First-principles data

We ran a collision-limit estimate on PBE0-D3(BJ) on the gas-phase reaction [Cd(NEtMe)2]2 → 2 Cd(NEtMe)2 (remark: not checked against measurements) and found that its upper bound on log10(k∞/s⁻¹) at 200 °C is 4.8, its upper bound on log10(k∞/s⁻¹) at 300 °C is 7.5 and its upper bound on log10(k∞/s⁻¹) at 400 °C is 9.4.

When the gas-phase reaction Pt(C5Me5)Me3 → PtMe3 + C5Me5 is calculated with a collision-limit estimate on ωB97M-V//PBE0-D3(BJ) (remark: not checked against measurements), the upper bound on log10(k∞/s⁻¹) at 200 °C is -13.2, the upper bound on log10(k∞/s⁻¹) at 300 °C is -7.2 and the upper bound on log10(k∞/s⁻¹) at 400 °C is -3.0.